First-principles data

1. C2Co2Eu in I4/mmm: r2SCAN volume 11.8 A^3/atom